DFT results

Compound; Symmetry; Case; Method; Result
NbPd8(100) surface; I4/mmm, No. 139; slab thickness = 8.2 Å; r2SCAN+D3(BJ)-ATM; density of electronic states g(E) within roughly 0.2 eV on either side of the Fermi level 0.986 states/eV per atom
Fe2NiGa(100) surface; I4/mmm, No. 139; slab thickness = 3.5 Å; PBEsol; "density of electronic states g(E) within roughly 0.2 eV on either side of the Fermi level 1.017 states/eV per atom; spin polarisation near the Fermi level -54.02 %; largest local spin magnetic moment μ_spin 2.526 μB"